First-principles data

Task: estimate the MACE-MPA-0 (machine-learned potential) result for monoclinic Ga$_{3}$AlSb$_{4}$ (space group Cm, monoclinic) (ε$_{biax}$ = +1.2% in the (001) plane).
Answer: energy relative to the unstrained cell 2.188 meV/atom and mean in-plane stress, positive in tension 0.972 GPa

Task: estimate the PBE result for trigonal InVC$_{2}$ (space group P3m1, trigonal) (uniaxial strain ε = +1% along [0001]).
Answer: energy relative to the unstrained cell 0.737 meV/atom and uniaxial stress, positive in tension 1.551 GPa